Sr2Cu2CoO2Se2 (I4/mmm)
functional: r2SCAN+rVV10
total magnetic moment per atom: 0.00 μB/atom

GaLa₃Te₆ (Cmc2₁, orthorhombic)
functional: r2SCAN+rVV10
total magnetic moment per atom: 0.00 μB/atom

RuMg₂Ge (P6₃/mmc, hexagonal)
functional: r2SCAN+rVV10
total magnetic moment per atom: 0.00 μB/atom

TiHf₂N₂ (R3m, rhombohedral)
functional: r2SCAN
total magnetic moment per atom: 0.00 μB/atom

diopside (calcium magnesium metasilicate) (C2/c, monoclinic)
functional: r2SCAN
total magnetic moment per atom: 0.00 μB/atom

Ti₅RaO₁₁ (P2₁/c, monoclinic)
functional: r2SCANh
total magnetic moment per atom: 0.00 μB/atom

orthorhombic calcium zirconium oxide (Pnma, orthorhombic)
functional: r2SCAN
total magnetic moment per atom: 0.00 μB/atom

Ga₂Co₃Ge (Cmmm, orthorhombic)
functional: r2SCAN
total magnetic moment per atom: 0.32 μB/atom

LiCd3 (P63/mmc)
functional: r2SCAN
total magnetic moment per atom: 0.00 μB/atom

Pt₂NiSc₄ (R-3m, rhombohedral)
functional: r2SCAN
total magnetic moment per atom: 0.00 μB/atom

La2NiSi (Amm2)
functional: r2SCAN+rVV10
total magnetic moment per atom: 0.00 μB/atom

Mg6Ir (Cmcm)
functional: r2SCAN
total magnetic moment per atom: 0.00 μB/atom

BiAu₃Sr₂ (P2₁/m, monoclinic)
functional: r2SCAN+rVV10
total magnetic moment per atom: 0.00 μB/atom

SnInAgS₄ (Imma, orthorhombic)
functional: r2SCAN+rVV10
total magnetic moment per atom: 0.00 μB/atom

NiCa₃Sr (P-1, triclinic)
functional: r2SCAN
remark: the magnetic order is undecided
total magnetic moment per atom: 0.03 μB/atom

Cs3Cd2F7 (I4/mmm)
functional: optB86b-vdW
total magnetic moment per atom: 0.00 μB/atom

Sr2LaTa3O11 (Immm)
functional: r2SCAN
total magnetic moment per atom: 0.00 μB/atom

ordered Mg₀.₈Cd₀.₂Se (P3m1, trigonal)
functional: r2SCAN
total magnetic moment per atom: 0.00 μB/atom

ZnInGaTe4 (I-4)
functional: r2SCANh
total magnetic moment per atom: 0.00 μB/atom

Ge₂Se₃ (P-31m, trigonal)
functional: vdW-DF-cx
total magnetic moment per atom: 0.00 μB/atom

ordered Cd₀.₅Zn₀.₅Se (P-4m2, tetragonal)
functional: r2SCAN+rVV10
total magnetic moment per atom: 0.00 μB/atom

BiSeCl (bismuth selenochloride) (Pnma, orthorhombic)
functional: r2SCAN+rVV10
total magnetic moment per atom: 0.00 μB/atom

rosiaite-type strontium metaantimonate
functional: r2SCANh
total magnetic moment per atom: 0.00 μB/atom

CoYGe₂ (Cmcm, orthorhombic)
functional: r2SCAN
total magnetic moment per atom: 0.00 μB/atom